Computed values

Al3O in No. 182; r2SCAN meta-GGA; calculated density 3.056 g/cm^3; mean nearest-neighbour (NN) spacing 2.103 Å; a 5.154 Å; c lattice constant 4.579 Å; mean distance d_avg of the 2 nearest atoms from the Al site 2.103 Å
Pt5Co2Fe in No. 65; GGA-PBEsol; calculated density 17.49 g/cm^3; mean nearest-neighbour (NN) spacing 2.638 Å; a 7.562 Å; cell length b 7.624 Å; c lattice constant 3.785 Å; mean distance d_avg of the 12 nearest atoms from the Pt site 2.687 Å
AlCo3Mn2 in No. 164; GGA-PBEsol; calculated density 7.821 g/cm^3; mean nearest-neighbour (NN) spacing 2.419 Å; a 3.972 Å; c lattice constant 9.748 Å; mean distance d_avg of the 8 nearest atoms from the Al site 2.442 Å
AlAuV4Ge2 in No. 187; r2SCAN meta-GGA; calculated density 8.174 g/cm^3; mean nearest-neighbour (NN) spacing 2.673 Å; a 2.782 Å; c lattice constant 17.37 Å; mean distance d_avg of the 6 nearest atoms from the Ge site 2.655 Å